Simulation summary

[r2SCAN] O6 Pb1 Ru2 (P-31m), neutral Pb antisite on the Ru site (Pb_Ru), 27-atom cell (remark: doubtful: the moment doesn't fit the electron count, so bands are partly filled on this k-mesh): total spin moment m_s of the cell = 2.144 μB, largest on-site spin moment = 1.460 μB
[SCAN+rVV10] Ba1 Fe1 O6 Te1 (P312), neutral O monovacancy (V_O), 27-atom cell: total spin moment m_s of the cell = 14 μB, largest on-site spin moment = 4.119 μB
[r2SCAN] Cr4 Ga1 Ni1 S8 (I-4m2), neutral S monovacancy (V_S) (next to 3 Cr and 1 Ni), 28-atom cell (remark: doubtful): total spin moment m_s of the cell = 23.84 μB, largest on-site spin moment = 3.154 μB
[BLYP] F1 Se1 Y1 (P63/mmc), As incorporated on the Se sublattice (As_Se), 1 in 8 (remark: doubtful: the moment doesn't fit the electron count, so bands are partly filled on this k-mesh): total spin moment m_s of the cell = 0.778 μB, largest on-site spin moment = 0.328 μB
[r2SCAN] Hf1 Ir1 Rh2 (P4/mmm), Co incorporated on the Rh sublattice (Co_Rh), 1 in 16 (remark: doubtful): total spin moment m_s of the cell = 1.418 μB, largest on-site spin moment = 1.737 μB
[r2SCAN] hexagonal AgNiO2 (P63/mmc), neutral Ni monovacancy (V_Ni), 32-atom cell: total spin moment m_s of the cell = 4.018 μB
[r2SCAN] Cd1 F6 Rh1 (R-3), neutral Rh monovacancy (V_Rh), 32-atom cell: total spin moment m_s of the cell = 7 μB, largest on-site spin moment = 0.893 μB
[LDA] Cu4 P3 Se4 (P-1), S incorporated on the P sublattice (S_P) (site 2 of 3), 1 in 12: total spin moment m_s of the cell = 1 μB, largest on-site spin moment = 0.569 μB
[PBEsol] Ca2CoTeO6 (P21/c), In substituting for Ca, 1 in 8: total spin moment m_s of the cell = 11.07 μB, largest on-site spin moment = 2.386 μB
[r2SCAN+rVV10] Ag2 S3 Sn1 Te1 Zn1 (P1), Bi incorporated on the Te sublattice (Bi_Te), 1 in 5: total spin moment m_s of the cell = 1 μB, largest on-site spin moment = 0.264 μB
[r2SCAN] Al3 N2 O6 Sc3 (C2/m), neutral Sc monovacancy (V_Sc) (6-fold site), 28-atom cell: total spin moment m_s of the cell = 3 μB, largest on-site spin moment = 0.678 μB
[r2SCAN] Ni2 Pd1 Sc1 (P4/mmm), neutral Pd monovacancy (V_Pd), 32-atom cell (remark: doubtful): total spin moment m_s of the cell = 4.002 μB